DFT results

## K$_{11}$SrNa$_{4}$Ag$_{8}$As$_{8}$ (Cm)
HSE06 results
computed max. energy gap near E$_{F}$: 1.275 eV
computed energy separation between the highest filled and lowest empty states: 0.000 eV

## Co$_{2}$ZnSn$_{4}$ (R-3m), neutral Zn antisite on the Co site, supercell size: 28 atoms
r2SCAN results
avg. 1NN radial relaxation around the defect (+ outward, − inward): 0.110 Å
max. displacement of host atoms: 0.159 Å

## SrMg$_{5}$P$_{4}$ (P-3m1), (11-20) slab, 8.4-Å-thick slab
r2SCAN+D3(BJ)-ATM results
CBM depth below vacuum: 2.65 eV

## SnPtS4 (C2/m)
OFR2 results
strong optical absorption onset E$_{onset}$ at 10 μm⁻¹: 1.695 eV
reflectance R at λ = 589 nm: 39.74 %
optical constant n at 589 nm: 3.964
extinction coefficient κ (λ = 589 nm): 1.293
optical constant n at 193 nm: 2.039
extinction coefficient κ (λ = 193 nm): 1.990

## MgY$_{2}$Al (P4/mmm), substitutional Ga impurity at the Al site, 1 of 8 replaced
r2SCAN+SOC results
density of states within about 0.4 eV of the Fermi energy: 0.657 states/eV per atom

## In$_{2}$Ga$_{2}$Se$_{3}$Te (P3m1)
EV93 results
computed max. energy gap near E$_{F}$: 0.800 eV
computed energy separation between the highest filled and lowest empty states: 0.800 eV

## NbNiSi (Pnma)
HISS results
computed band gap E$_{g}$: 0.00 eV

## Hf$_{3}$Si$_{2}$ (P4/mbm)
LDA+SOC results
density of states within about 0.4 eV of the Fermi energy: 0.685 states/eV per atom

## HfSnS$_{2}$Te$_{2}$ (P3m1), substitutional As impurity at the Te site (site 4 of 4), 1 of 12 replaced
HSE06+D3(BJ) results
remark: doubtful: it includes the strain energy of another functional's geometry
substitution energy: 0.92 eV

## Ag$_{2}$AuVS$_{4}$ (I-42m), neutral vanadium monovacancy, 32-atom supercell, referenced to the pure elements
PET-OMat-S (machine-learned potential) results
defect formation enthalpy ΔH$_{f}$: 4.82 eV

## Pd3InAs (P1), Ag substituting for In (site 1 of 2), 1 in 6
HSE06 results
density of states within about 0.4 eV of the Fermi energy: 0.311 states/eV per atom

## Au$_{4}$Ag$_{7}$ (P-6m2), neutral Au monovacancy (11-fold site), supercell size: 33 atoms
r2SCAN+SOC results
density of states within about 0.4 eV of the Fermi energy: 0.254 states/eV per atom

## LiTiTe$_{2}$ (P-3m1)
r2SCAN results
E$_{form}$: -0.99 eV per atom

## MgCr$_{4}$S$_{8}$ (R-3m), substitutional Ti impurity at the Cr site (site 2 of 2), 1 of 8 replaced
WC results
density of states within about 0.4 eV of the Fermi energy: 0.429 states/eV per atom
spin polarisation of the electronic states near the Fermi level: 84.43 %
total spin magnetic moment of the cell: 18.09 μB
highest spin moment of any atom: 2.728 μB

## Nb$_{3}$Cr (Fm-3m), (110) slab, 4.5-Å-thick slab
PBEsol results
computed band gap E$_{g}$: 0.00 eV

## Cd$_{4}$HgS$_{3}$Se$_{2}$ (Imm2)
PBEsol results
remark: without LO-TO splitting
highest phonon wavenumber at q = 0 (without LO–TO splitting): 284 cm^-1

## LaLu$_{3}$Al$_{4}$O$_{12}$ (Im-3m)
HSE06 results
remark: doubtful: the cell and its end members may not have kept one structure
energy of mixing ΔE$_{mix}$ (reference states: LaAlO$_{3}$ and LuAlO$_{3}$, both in space group Pm-3m): 5.081 meV atom⁻¹

## CoPt$_{3}$Ni$_{3}$ (Imm2), (010) slab, 5.4-Å-thick slab
PBEsol results
magnetic moment: 0.75 Bohr magnetons per atom

## Pd$_{8}$In, (110)-cut slab, ≈12-Å-thick layer, film plane {100} in the underlying cubic frame, outermost Pd exchanged for Ni
HSE06 results
remark: doubtful: the run may have ended in a false, metastable or unconverged electronic or spin state
density of states within about 0.2 eV of the Fermi energy: 0.349 states/eV per atom
spin polarisation of the electronic states near the Fermi level: -4.44 %
highest spin moment of any atom: 1.016 μB

## ordered Ru$_{2}$Si$_{0.75}$Ge$_{2.25}$ (P1)
TPSSh results
remark: doubtful: the cells may differ in a second way, such as a distortion that only some of them made, so their differences needn't come from the stated change
computed band gap E$_{g}$: 0.81 eV

## TiNiSnS$_{3}$, substitutional Bi impurity at the Sn site in a sheet, 1 of 6 replaced
mBEEF results
density of states within about 0.4 eV of the Fermi energy: 0.322 states/eV per atom

## Mg$_{2}$Cd$_{3}$S$_{2}$Se$_{3}$ (Cm)
r2SCAN results
electron band mass: 0.18 m₀

## CdSe (P42/mnm), (001) surface, 4.3 Å film
LDA results
computed band gap E$_{g}$: 2.45 eV
experiment: bulk CdSe (hexagonal, P63mc): band gap = 1.74 eV

## NiSi2 (Fm-3m), Be substituting for Ni, 1 in 8
PBEsol results
density of states within about 0.4 eV of the Fermi energy: 0.286 states/eV per atom

## Sr$_{4}$N$_{2}$HBr (R-3m), neutral Sr monovacancy (3-fold site), supercell size: 32 atoms
r2SCAN results
total spin magnetic moment of the cell: 2 μB
highest spin moment of any atom: 0.618 μB

## Ta$_{2}$Ru$_{5}$Co (P4/mmm)
SevenNet-l3i5 (machine-learned potential) results
E$_{form}$: -0.22 eV per atom

## Ir$_{2}$NiO$_{6}$ (P4$_{2}$/mnm)
PET-OMat-S (machine-learned potential) results
isotropic shear modulus μ (Hill approximation): 93.83 GPa
Hill-averaged Young's modulus: 246.2 GPa
C$_{11}$: 264.2 GPa
C$_{12}$: 189.1 GPa
C$_{13}$: 160.3 GPa
C$_{33}$: 454.1 GPa

## SrAgIn$_{2}$ (R-3m), (11-20) slab, 4.7-Å-thick slab
HSE06 results
work function φ: 3.56 eV

## PdNiGa (P4/nmm), Zn substituting for Ga, 1 in 8
BEEF-vdW results
substitution energy: 0.76 eV

## ordered Ge$_{2.5}$Si$_{1.5}$C (Imm2), (010) slab, 5.4-Å-thick slab
LDA results
remark: doubtful: it includes the strain energy of another functional's geometry
specific surface energy: 1.03 J/m2

## TaRh$_{2}$Ni (I4/mmm), (100) slab, 7.7-Å-thick slab
LDA (VWN) results
remark: doubtful: it includes the strain energy of another functional's geometry
specific surface energy: 2.91 J/m2

## AuSn$_{2}$ (C2/c), (001) slab, 8.6-Å-thick slab
vdW-DF2 results
density of states within about 0.2 eV of the Fermi energy: 0.507 states/eV per atom